DFT results

Task: estimate the DFT (r2SCAN) result for Ir5 Rh1 (space group P4/mmm).
Answer: shear modulus G 227 GPa, elastic modulus (E) 563 GPa, lateral contraction ratio ν 0.24, crystallographic density Dx 20.9 g/cc, bulk modulus B 363 GPa and elastic anisotropy (universal index) 0.17

Q: What does DFT (r2SCAN) give for Ba2RuO2Se2 (space group C2/m)?
A: The slope of Eg versus pressure is 28.4 meV/GPa, the computed derivative of the band gap with respect to ln V is -1.52 eV, the computed aV (lowest direct gap) is -1.58 eV, the log-log slope of magnetic moment versus volume is 0.24 and the bulk modulus B is 53.3 GPa.

Task: estimate the r²SCAN+rVV10 result for As3 Eu3 O1 Ta1 (space group Pnma).
Answer: mean Bader charge on europium atoms 1.45 e, mean Bader charge on tantalum atoms 1.66 e, mean Bader charge on arsenic atoms -1.57 e and mean Bader charge on oxygen atoms -1.32 e

Q: What does DFT (r2SCAN) give for C15 ScIr2 (space group Fd-3m)?
A: The shear modulus G is 107 GPa, the elastic modulus (E) is 279 GPa, the lateral contraction ratio ν is 0.30, the crystallographic density Dx is 14.3 g/cc, the bulk modulus B is 236 GPa and the elastic anisotropy (universal index) is 0.32.

Task: estimate the DFT (r2SCAN) result for TlCr5S8 (space group C2/m).
Answer: effective hole mass 14° away from the [10−1] direction 0.92 mₑ, mh* along b 2.4 mₑ and effective hole mass 25° away from the [101] direction 35 mₑ

Q: What does r²SCAN+U+rVV10 give for C6H13Cl2Fe2NO11 (space group Cc)?
A: The magnetic Curie temperature is 89 K, the mean-field critical temperature is 247 K, the Curie-Weiss temperature θCW is -252 K and the magnon bandwidth W is 24 meV.

Task: estimate the DFT (r2SCAN) result for Al3 Pa2 Zn1 (space group P63/mmc).
Answer: mean Pa Bader volume 24.1 Å3, mean Zn Bader volume 19.3 Å3 and mean Al Bader volume 16.1 Å3

Task: estimate the DFT (r2SCAN) result for Sr2Rh4BiAs3 (space group P-4m2).
Answer: computed fundamental gap including spin–orbit effects 0.00 eV

Q: What does DFT (r2SCAN) give for Mg3 Pd2 Zn9 (space group Immm)?
A: The L* is 89, the colour parameter a* is -1, the colour coordinate b* is 3 and the C*ab is 3.

Q: What does DFT (r2SCAN) give for Ga2 Pd3 Pt2 (space group C2/m)?
A: The imaginary dielectric function ε2 (interband only) at 3 eV is 10 and the imaginary dielectric function ε2 (interband only) at 5 eV is 6.4.

Task: estimate the r²SCAN+rVV10 result for Al1 Bi2 I1 S4 (space group C2/m).
Answer: ΔEf -0.7 eV atom⁻¹

Task: estimate the DFT (r2SCAN) result for Mn2GaSe4 (space group Fd-3m).
Answer: L* 56, colour parameter a* -4, colour coordinate b* -9 and C*ab 10

Task: estimate the hybrid DFT (HSE06) result for Ag5 Sc1 Se4 (space group C2/m).
Answer: computed smallest direct gap 0.38 eV, computed fundamental gap including spin–orbit effects 0.14 eV and computed SOC-corrected minimum direct gap 0.35 eV

Task: estimate the DFT (r2SCAN) result for Ni2 W1 Zn1 (space group P4/mmm).
Answer: shear modulus G 97.0 GPa, elastic modulus (E) 253 GPa, lateral contraction ratio ν 0.30, crystallographic density Dx 12.4 g/cc, bulk modulus B 214 GPa and elastic anisotropy (universal index) 1.2

Task: estimate the DFT (r2SCAN) result for Fe1 Nb3 Ta2 (space group Cmmm).
Answer: electric field gradient (EFG) Vzz at tantalum nuclei -4.67 ×10²¹ V/m², asymmetry parameter η of the Ta EFG tensor 0.35, magnitude of CQ(Ta) 358 MHz, highest ν_NQR(Ta) 75.7 MHz, electric field gradient (EFG) Vzz at iron nuclei 2.70 ×10²¹ V/m² and asymmetry parameter η of the Fe EFG tensor 0.90

Q: What does r²SCAN+rVV10 give for C13H8BrN3O (space group P-1)?
A: The electric field gradient (EFG) Vzz at oxygen nuclei is -15.8 ×10²¹ V/m², the asymmetry parameter η of the O EFG tensor is 0.10, the magnitude of CQ(O) is 9.77 MHz, the highest ν_NQR(O) is 2.92 MHz, the electric field gradient (EFG) Vzz at bromine nuclei is 88.1 ×10²¹ V/m² and the asymmetry parameter η of the Br EFG tensor is 0.02.

Task: estimate the r²SCAN+U shifted to the HSE06 gap result for Co1 Cu2 F6 (space group C2/m).
Answer: direct absorption edge (α = 1 μm⁻¹) 4.25 eV, computed absorption onset relative to the band gap 0.04 eV, direct absorption edge (α = 10 μm⁻¹) 4.72 eV, 589 nm absorption coefficient due to k-conserving transitions 0.00 per μm and limiting efficiency of a 0.5-micrometre-thick solar cell based on the direct absorption spectrum 0.0 %

Q: What does r²SCAN+rVV10 give for La3CuSiSe7 (space group P63)?
A: The energy separation between the two highest valence bands is 0.00 eV.

Q: What does r²SCAN+rVV10 shifted to the HSE06 gap give for Au1 Cl6 Cu1 K2 (space group I4/mmm)?
A: The RI (long-wavelength limit) is 3.93, the high-frequency dielectric constant is 15.4, the long-wavelength birefringence is 2.531, the birefringence (λ = 589 nm) is 1.590, the direct absorption edge (α = 1 μm⁻¹) is 0.61 eV and the computed absorption onset relative to the band gap is 0.11 eV.

Task: estimate the hybrid DFT (HSE06) result for B4 Fe1 O7 (space group P21/m).
Answer: computed band-gap energy 4.0 eV

Q: What does DFT (r2SCAN) give for Pd4Au2Zn3 (space group C2/m)?
A: The plasma energy is 6.67 eV, the Fermi-surface rms average of vF is 8.97 ×10⁵ m/s, the interconnect figure of merit ρλ is 10.3 ×10⁻¹⁶ Ω m², the minimum plasma energy ħω_p is 6.36 eV, the Drude plasma energy (maximum over directions) is 6.94 eV and the figure of merit ρλ along the optimal transport axis is 9.48 ×10⁻¹⁶ Ω m².

Task: estimate the DFT (r2SCAN) result for Al12 Ca3 Rh4 (space group P63/mmc).
Answer: reflectivity at 450 nm 52 %, reflectivity at 550 nm 47 %, reflectivity at 633 nm 43 % and reflectivity at 650 nm 44 %

Task: estimate the DFT (r2SCAN) result for Eu1 Ge2 Ir1 (space group Cmcm).
Answer: DOS(EF) (with SOC) 0.83 per eV per atom

Q: What does hybrid DFT (HSE06) give for ZrTiCo2Sb2 (space group Pm)?
A: The computed band-gap energy is 1.4 eV.